First-principles data

cubic YbNi4Au (space group F-43m), (110) slab, top layer a half layer of Ni, then YbNi2Au
functional: r2SCAN
work function Φ: 3.76 eV

corundum-type Ti2O3 (space group R-3c), (01-12) surface, ending in O over Ti
functional: r2SCAN
work function Φ: 2.93 eV
observed: Ti2O3 (R-3c): work function 3.9 eV (single crystal, (10-12) face, UHV cleaved)

orthorhombic Ca2InN (space group Cmcm), (010) slab, top layer a half layer of In, then In
functional: r2SCAN
work function Φ: 4.25 eV

zeta′-Ag2Ga, (11-20) slab, top layer Ag, then 2 Ag
functional: r2SCAN
work function Φ: 4.28 eV

monoclinic Sc5S7 (space group C2/m), (001) slab, top layer S, then Sc
functional: r2SCAN
work function Φ: 4.56 eV

tetragonal Mg (space group I4/mmm), (110) slab, top layer Mg, then Mg
functional: r2SCAN
work function Φ: 3.82 eV
observed: Mg (P63/mmc): work function 3.65 eV (clean surface in vacuum)

tetragonal LaY4In5 (space group P4/mmm), (100) slab, top layer 2 In (out of 5 In), then LaY4
functional: r2SCAN
work function Φ: 3.77 eV

tetragonal Zr2Co (space group I4/mcm), (110) slab, top layer 2 Zr, then Zr
functional: r2SCAN
work function Φ: 3.48 eV

hexagonal LaPd5 (space group P6/mmm), (10-11) slab, top layer a half layer of Pd, then Pd and Pd
functional: r2SCAN
work function Φ: 4.44 eV

tetragonal Ni3Cu (space group P4/mmm), (001) slab, top layer Ni, then Ni and Ni
functional: r2SCAN
work function Φ: 4.93 eV

orthorhombic Ti4Cr3Mn5 (space group Amm2), (001) slab, top layer Cr, then 2 Ti
functional: r2SCAN
work function Φ: 4.01 eV

FeSi-type MnSi, (111) slab, top layer a half layer of Si, then Mn
functional: r2SCAN
work function Φ: 4.29 eV

tetragonal U2Co2Al (space group P4/mbm), (110) slab, top layer a half layer of U2Co2, then Co
functional: r2SCAN
work function Φ: 3.58 eV

Sc2FeRh5B2 (space group P4/mbm), (100) surface, ending in half a plane of Sc over B
functional: r2SCAN
work function Φ: 3.59 eV

SmZn (space group Pm-3m), (111) surface, ending in Sm over Zn
functional: r2SCAN
work function Φ: 2.46 eV

tetragonal GdCoSi (space group P4/nmm), (103) slab, top layer Gd0.5Si0.5 (out of GdCoSi), then 0.5 Co (out of GdCoSi), GdCo0.5Si (out of GdCoSi), Gd0.5CoSi0.5 (out of GdCoSi) and GdCoSi
functional: r2SCAN
work function Φ: 3.29 eV